Within ωB97X-D3(BJ), the gas-phase proton-transfer reaction RhCl(CO)₂ + H₂O₂ → Rh(OOH)(CO)₂ + HCl is found to have a bond length r(Rh–Cl) (reactant 1, reacting bond) of 2.24 angstrom, a first-reactant Mayer bond order for the Rh–Cl bond that undergoes reaction of 0.84, a q_Hirshfeld(Rh) in the first reactant of 0.27 e, a r(H-O) for the reacting bond of reactant 2 of 0.97 angstrom and a Mayer bond order of the second reactant's reacting hydrogen–oxygen bond of 0.98.
Within ωB97X-D3(BJ), the gas-phase silylation RhCl3 + SiH4 → Rh(SiH3)Cl2 + HCl (remark: a ground state's spin is unsure) is found to have a bond length r(Rh–Cl) (reactant 1, reacting bond) of 2.16 angstrom, a first-reactant Mayer bond order for the Rh–Cl bond that undergoes reaction of 1.09 and a q_Hirshfeld(Rh) in the first reactant of 0.47 e.